PBEsol ΔSCF on r2SCAN+rVV10 geometries predicts that a Ru atom (in C5H5Ru; bonded to 5 C, and to 4 Al of the surface) of the adsorbed product of the step RuCp2 → Ru(C5H5)* + C5H5* on bare (111)-oriented aluminum surface (at a coverage of 0.91/nm²) (remark: its lab check passed, but had no case like this; its calibration, in a metal, may not carry over; the product may have lower forms; less sure for a transition metal in a compound) has a Ru 3d5/2 binding energy (referenced to the Fermi level, calibrated to one measured line) of 279.34 eV.
r2SCAN molecular dynamics gives the recoil ejection of O from the surface of initially bare TiN(100), with N replaced by 2 O at 11.2 per nm² (individual trajectory of oxygen recoiling perpendicularly outward from 0.08 Å below the slab's highest atom, initial kinetic energy 11.31 eV, 2 O–Ti bonds to the surface, 0 K, 0.71 nm² cell) a local magnetic moment in the atomic spheres of the O at 4.71 fs of 0.00 μB, a local magnetic moment in the atomic spheres of the O at 9.97 fs of 0.00 μB, a local magnetic moment in the atomic spheres of the O at 15.22 fs of 0.00 μB, a local magnetic moment in the atomic spheres of the O at 22.88 fs of 0.86 μB, a local magnetic moment in the atomic spheres of the O at 31.93 fs of 1.06 μB and a local magnetic moment in the atomic spheres of the O at 42.42 fs of 1.15 μB.
ωB97M-V/SMD//B3LYP-D4 gives the wet-etch reaction in which aqueous F⁻ breaks the Si-Si bond of silicon modeled as a SiF₃-SiH₂SiH₃ cluster (3 additional explicit water molecules, 1 M etchant, associative mechanism) (remark: this method missed its lab check; no saddle was found, so a constrained structure stands in for it) an electronic energy of TS1 (Si–F bond formation) relative to the isolated reactants of -36.4 kJ mol⁻¹.
DFT (PBEsol) gives diffusion of the interstitial C along the coincidence interface of tetragonal MoSi2(110) with N-terminated WC-type TaN(0001) (surface cell ratio 4:9, misorientation 0.1°, ε1 = 2.8% and ε2 = 2.5% in TaN) (remark: the same calculation in r2SCAN missed its lab check; an idealized interface; metastable, as the host can rebuild around the defect; some host atoms leave their sites in the lowest form) a ΔE_seg (reference: same defect in bulk MoSi₂, negative = segregation favored) of -3.19 eV.
r2SCAN+rVV10 gives the band of the Si-O stretch of OH bonded to Si (mixed with the bend of OH bonded to Si; motion of the slab's own bonds; the lower in wavenumber of 2 such; one mode per cell) at the reacting site after the step O-H* + Hf(MeCp)2Me(OMe) → O-Hf(MeCp)Me(OMe)* + MeCpH on α-cristobalite SiO₂(101) slab bearing 4.9 single silanols (≡Si-OH) per square nanometer of surface (cell area 1.6 nm²) (remark: not checked against measurements; the product may have lower forms) an infrared intensity per cell for polarization perpendicular to the surface of 86 km/mol.
RPBE//r2SCAN+rVV10 gives the etch step *GeF3 + HF(g) → *GeF3-F + H (on 1 O) (HF splitting its H-F bond; once the site has reacted with 3 HF) on bare rutile GeO₂(110) slab (1.07 nm² surface cell) (remark: not checked against measurements; sensitive to the slab's thickness) a reactant adsorption energy (negative if bound) of -0.04 eV and a product energy minus the sum of the isolated reactant energies of -0.44 eV.
r2SCAN meta-GGA gives an O atom (neighbours Zn at 1.90 Å (which has 4 O), Ga at 1.92 Å (4 O), Zn at 1.96 Å (4 O), In at 2.27 Å (6 O); 2.8 Å from the defect) at an O vacancy (charge +2; the missing O was bonded to 2 In and 1 Zn; nearest metals Zn at 2.4 Å, Zn at 2.6 Å, In at 2.7 Å, In at 3.0 Å and In at 3.1 Å) in a-InGaZnO (In:Ga:Zn = 2:1:3) (remark: not checked against measurements; a learned potential made the glass; without the cell's charged background, about 0.2 eV higher per unit of positive charge; with the core hole its sign may differ) an O 1s binding energy shift in the initial-state approximation, relative to the O mean in the pristine film of 0.57 eV and an initial-state ΔBE(O 1s) vs. the same atom without the defect of 0.36 eV.
HSE06 (partly with r2SCAN force constants) + T-matrix and Boltzmann transport gives Si on O's site in beta-Ga2O3 [C2/m] (threefold (two tetrahedral Ga neighbors) O site, neutral, Si relaxed off the site, 1e20 defects/cm³) (remark: the same calculation in r2SCAN missed its lab check) an avg. phonon-defect relaxation rate 1/τ_def (f = 1.5 THz) of 3.1 ns⁻¹, an avg. phonon-defect relaxation rate 1/τ_def (f = 2 THz) of 16 ns⁻¹, an avg. phonon-defect relaxation rate 1/τ_def (f = 3 THz) of 130 ns⁻¹, an avg. phonon-defect relaxation rate 1/τ_def (f = 4 THz) of 130 ns⁻¹ and an avg. phonon-defect relaxation rate 1/τ_def (f = 6 THz) of 130 ns⁻¹.
rev-vdW-DF2//r2SCAN+rVV10 gives the reaction SiH2Cl2(g) + NH2* → NH(SiH2Cl)* + HCl(g) (exchange with a surface group; the two bonds swap partners) at a surface Al atom on AlN(10-10), otherwise clean (next to one H-capped N atom, supercell area 1.23 nm²) (remark: not checked against measurements; the reference surface relaxed to a lower form; the surface rearranged as it relaxed) a reactant adsorption energy (negative if bound) of -3.03 eV and a reaction energy with reactants and products at infinite separation of 0.06 eV.
r2SCAN+rVV10//rev-vdW-DF2 gives CH3N(CH)CHCH adsorbed on Co/Si-terminated CoSi2(110) (remark: the same calculation in rev-vdW-DF2 missed its lab check) a formation energy referenced to gas-phase CH₄, NH₃ and H₂ of 4.18 eV.
harmonic transition-state theory on optB88-vdW//rev-vdW-DF2 predicts that the reaction Mo((CH3)3CN)2Cl2* + H* → Mo((CH3)3CN)2Cl* + HCl* on Mo(110) precovered with 11.4 H per nm² (surface cell area 1.75 nm²) (remark: the same calculation in rev-vdW-DF2 missed its lab check on clean surfaces' barriers; only an estimate, as no saddle converged; may be too fast, as any rise to the separated fragments isn't counted) has a log10 of the forward rate constant in site⁻¹ s⁻¹ at 200 °C and unit coverages of -14.4, a log10 of the forward rate constant in site⁻¹ s⁻¹ at 300 °C and unit coverages of -9.3 and a log10 of the forward rate constant in site⁻¹ s⁻¹ at 400 °C and unit coverages of -5.7.
HSE06 ΔSCF predicts that an O atom (bonded to 2 Al at 1.83 to 1.98 Å and 2 Hf at 2.12 to 2.25 Å; at the interface) in a stack of o-HfO₂(100) on a-Al₂O₃ (remark: atoms' shifts narrowly missed their lab check; one small model of the interface) has a core-level O 1s binding-energy shift (relative to the mean line inside the atom's own layer) of 0.89 eV.